Computed values

Compound  System  Theory  Height gain of the SiCl after 126.7 fs [Å]  Height gain of the SiCl after 161.9 fs [Å]  Height gain of the SiCl after 205.9 fs [Å]
Si0.5Ge0.5(100)-(2×1), with one H on each dimer atom, then modified (H replaced by Cl: 3.3 per nm²)  recoil ejection of SiCl from the surface, kick along the outward normal to the group SiCl as a whole, which has 3 Si-Ge bonds to the surface and whose Si lies 1.93 Å below the highest atom, 1.22 nm² cell at 0 K, one trajectory after a recoil of 8.046 eV  r2SCAN molecular dynamics  3.52  4.01  4.52